According to HSE06 + SOC, valence-band holes in SnS2 (stannic sulfide) [Fd-3m] has a Seebeck coefficient α for a doping density of 1e+18/cm³ at 600 K of 813 μV K⁻¹, a Seebeck coefficient α for a doping density of 1e+19/cm³ at 600 K of 615 μV K⁻¹, a Seebeck coefficient α for a doping density of 1e+20/cm³ at 600 K of 417 μV K⁻¹ and a Seebeck coefficient α for a doping density of 1e+21/cm³ at 600 K of 221 μV K⁻¹. According to DFT-r2SCAN, CaIrGe2 [Cmcm] has an AU of 1.9. According to DFT-r2SCAN, AuZn2Sn [Cm] has a principal EFG component Vzz at the Au site of -12.1 ×10²¹ V/m², a quadrupole asymmetry parameter for gold of 0.88, a modulus of the gold nuclear quadrupole coupling e²Qq/h of 161 MHz and a highest-frequency Au NQR line of 90.1 MHz. At the evGW0 level, chalcopyrite silver gallium disulfide [I-42d] (r2SCAN-optimized structure) shows a computed bandgap of 2.77 eV. As measured, it has a band gap of 2.73 eV (chalcopyrite, 300 K). According to r2SCAN+rVV10, Y3ZrBi5 [P63/mcm] has a Fermi-level density of states g(EF) in the presence of SOC of 0.30 per eV per atom. According to r2SCAN with HSE06 band edges, HfGe in contact with AlGaSb2(001) (remark: this method failed its lab check) has a φBn of 0.44 eV and a φBp of 0.41 eV. At the r2SCAN with HSE06 band edges level, Mo on Nb's site in Nb2MoO8 [P1] (site 1a at 0 0 0, in the growth that favours it most) (remark: further charges may be stable) shows a formation energy at the VBM for charge state +1 of -2.23 eV and a formation energy at the VBM for charge state 0 of 0.21 eV. At the r2SCAN+rVV10 level, Sb(0001) on top of BaWO4(101) (scheelite structure) shows a metal–substrate distance of 2.96 Å. At the DFT-r2SCAN level, anhydrite (CaSO4) [Cmcm] (at 300 K) shows a heat-carrier mean free path (median) of 14 nm, a median phonon group velocity (heat-carrying modes) of 3.2 km s⁻¹ and a median τ of heat-carrying phonons of 4.1 ps. According to r2SCAN + SOC, Na2FeO4 (sodium ferrate(VI)) [Cmcm] has a Fe orbital magnetic moment (spin quantization axis along b) of -0.013 Bohr magnetons and a local orbital moment on Fe for spin quantisation along the a axis of -0.012 Bohr magnetons. At the vdW-DF2 level, MgCu2 [Fd-3m] shows a B0 of 74 GPa. When MgCu2 (Fd-3m) is measured, the bulk modulus is 88 GPa (single crystal, 300 K, adiabatic, from single-crystal elastic constants). According to HSE06 + SOC, valence-band holes in Na3InCl6 [P-31c] (remark: The holes are so heavy that they may hop rather than move in bands, which the calculation assumes) has a largest ratio of power factor to scattering time at 600 K of 8.6 ×10¹⁰ W/(m K² s) and a largest ratio of power factor to scattering time at 900 K of 8.8 ×10¹⁰ W/(m K² s). According to r2SCAN + SOC, HfFe3B2 [P6/mmm] has an anisotropy constant K of 1.53 MJ/m³, a magnetic anisotropy ΔE of 0.20 meV per magnetic atom, an anisotropy field of 4.8 T, a magnetic hardness parameter κ of 1.74 and a theoretical (BH)_max of 126 kJ/m³. At the DFT-r2SCAN level, HfPt2Ag [P4/mmm] shows a principal EFG component Vzz at the Hf site of 12.1 ×10²¹ V/m², a modulus of the hafnium nuclear quadrupole coupling e²Qq/h of 982 MHz, a highest-frequency Hf NQR line of 210 MHz, a principal EFG component Vzz at the Pt site of -17.4 ×10²¹ V/m² and a quadrupole asymmetry parameter for platinum of 0.00. According to DFT-r2SCAN, Ta2Ir2AlSb [I-42d] has a modulus of the iridium nuclear quadrupole coupling e²Qq/h of 326 MHz and a highest-frequency Ir NQR line of 180 MHz. According to GW (G0W0 from r2SCAN), kiddcreekite Cu6SnWS8 has a computed band gap including spin-orbit coupling of 1.53 eV. According to r2SCAN with HSE06 band edges, a bismuth-on-terbium antisite defect in TbBi2O4Br [P4/mmm] (in the growth environment that most promotes this defect) (remark: further charges may be stable) has a defect formation energy E^f for a mid-gap Fermi level of 0.07 eV. At the DFT-HSE06 level, a sulfur-on-germanium antisite defect in Ag2GeTeS2 [Imm2] shows an acceptor ionization energy (0/-) of 0.70 eV and an E_CBM - E(0/-) of 0.29 eV. At the DFT-r2SCAN level, Hf6MnTe2 [P-62m] shows a Curie point of 394 K. At the DFT-r2SCAN level, Nb4AuSnC2 [P-6m2] shows a principal EFG component Vzz at the C site of -0.01 ×10²¹ V/m². At the r2SCAN with HSE06 band edges level, substitutional carbon on the titanium site in rutile titanium(IV) oxide (in the growth environment that most promotes this defect) shows a formation energy at the VBM for charge state +4 of -1.49 eV, a formation energy at the VBM for charge state +3 of -0.23 eV and a formation energy at the VBM for charge state 0 of 1.31 eV. At the DFT-r2SCAN level, Rh2IrZn [Cm] shows a principal EFG component Vzz at the Ir site of -6.27 ×10²¹ V/m², a quadrupole asymmetry parameter for iridium of 0.52, a modulus of the iridium nuclear quadrupole coupling e²Qq/h of 124 MHz and a highest-frequency Ir NQR line of 64.6 MHz. At the r2SCAN+rVV10 level, BiAuIn4Se8 [R3m] shows a modulus of the gold nuclear quadrupole coupling e²Qq/h of 105 MHz and a highest-frequency Au NQR line of 52.3 MHz. According to r2SCAN + SOC, FePd3 [Imm2] has an anisotropy constant K of 0.33 MJ/m³ and an anisotropy field of 0.97 T. According to r2SCAN+rVV10 with HSE06 band edges, cubic SiGe(110) on a tetragonal CuGaSe2(110) substrate (remark: not checked against measurements) has a conduction band discontinuity ΔEc (positive if higher in SiGe) of 0.30 eV. According to DFT-r2SCAN, the 193Ir Mössbauer spectrum of Sc4IrTe [Pnma] has a Mössbauer quadrupole splitting of iridium of 3.98 mm/s, a principal EFG component Vzz at the Ir site of 24.8 ×10²¹ V/m² and a quadrupole asymmetry parameter for iridium of 0.49. According to r2SCAN with HSE06 band edges, V on Mg's site in Ca2Mg(PO4)2·2H2O [P-1] has an E(3+/2+) - E_VBM of 0.64 eV, an E_CBM - E(3+/2+) of 6.83 eV, an E(2+/+) - E_VBM of 1.77 eV, an E_CBM - E(2+/+) of 5.70 eV, an E(+/0) - E_VBM of 3.59 eV and a donor ionization energy (+/0) of 3.89 eV. At the r2SCAN with HSE06 band edges level, substitutional vanadium on the strontium site in ordered Ba0.25Sr0.75F2 [Pm-3m] shows an E(3+/2+) - E_VBM of 1.51 eV, an E_CBM - E(3+/2+) of 7.12 eV, an E(2+/+) - E_VBM of 2.91 eV, an E_CBM - E(2+/+) of 5.72 eV, an E(+/0) - E_VBM of 5.51 eV and a donor ionization energy (+/0) of 3.11 eV. At the r2SCAN with hybrid band edges level, the a-Ba0.8Y0.2O1.1/GaN heterojunction (remark: a learned potential made the glass; this method missed its lab check) shows a hole tunneling barrier of -0.125 eV. At the DFT-r2SCAN level, Y4AuAl3 [P4/mmm] shows a principal EFG component Vzz at the Au site of -3.56 ×10²¹ V/m², a quadrupole asymmetry parameter for gold of 0.00, a modulus of the gold nuclear quadrupole coupling e²Qq/h of 47.1 MHz and a highest-frequency Au NQR line of 23.5 MHz. At the DFT-r2SCAN level, the 197Au Mössbauer spectrum of GdAuAl4Ge2 [R-3m] shows a Mössbauer quadrupole splitting of gold of 0.75 mm/s, a principal EFG component Vzz at the Au site of 7.05 ×10²¹ V/m² and a quadrupole asymmetry parameter for gold of 0.00. According to r2SCAN + SOC, Mn2Ni9Sn [P4/mmm] has a Mn orbital moment for magnetization along the c axis of 0.014 Bohr magnetons and a local orbital moment on Mn for spin quantisation along the a axis of 0.014 Bohr magnetons.